Fe6AlSn [P4/mmm], neutral point defect V_Fe (next to 8 Fe), 32-atom cell by DFT-PBEsol → density of states within about 0.4 eV of the Fermi level 0.894 states/eV per atom, spin polarisation near the Fermi level -36.46 %, net spin moment of the cell 46.72 μB, largest spin moment on one atom 2.612 μB
Mg3La2Zn3 [R3m], neutral point defect V_Zn (site 1 of 3), 32-atom cell, from the pure elements by r²SCAN+SOC → formation energy 0.71 eV
Sc5Ga2N7 [C2/m] by r²SCAN+SOC → formation energy -1.57 eV per atom
(11-20)-oriented ZnReF6 surface [R-3], 7.8 Å film by DFT-HSE06 → largest spin moment on one atom 1.791 μB
(110)-oriented Zr5C2N3 surface [I4/mmm], 4.6 Å film by SOGGA (remark: doubtful: it includes the strain energy of another functional's geometry) → surface energy 1.86 J/m²
CaCuO2 [P4/mmm], point defect Sn_Cu, 8.33% Sn by DFT (LDA) → density of states within about 0.4 eV of the Fermi level 0.142 states/eV per atom
(110)-oriented Hf2FePtSb2 surface [I-42d], 4.4 Å film by DFT-HSE06 (remark: doubtful: it includes the strain energy of another functional's geometry) → surface energy 1.70 J/m²
chalcopyrite ZnGeAs2, point defect Pd_Zn, 25% Pd by DFT-HSE06 → computed widest gap near the Fermi level 0.215 eV, computed gap between filled and empty levels 0.000 eV; vs measured: undoped ZnGeAs2 (I-42d): band gap = 1.16 eV (thermal gap, extrapolated to 0 K, conductivity)